Calculated properties

PBEsol+DMFT predicts that TiWNbC3 (P3m1) has a largest lasting moment of a d shell in the paramagnet of 0.056 μB, a largest instantaneous moment of a d shell of 1.649 μB and a mass enhancement of the quasiparticles of 1.040. PBEsol+DMFT gives CoFe3N4 (Pc) a largest lasting moment of a d shell in the paramagnet of 0.298 μB, a largest instantaneous moment of a d shell of 1.846 μB and a mass enhancement of the quasiparticles of 1.379. PBEsol+DMFT gives FePt4PdSb (P4/mmm) a largest lasting moment of a d shell in the paramagnet of 3.051 μB and a largest instantaneous moment of a d shell of 3.161 μB. PBEsol+DMFT gives Ti2WAl2 (C2/m) a largest lasting moment of a d shell in the paramagnet of 0.143 μB, a largest instantaneous moment of a d shell of 1.634 μB and a mass enhancement of the quasiparticles of 1.145.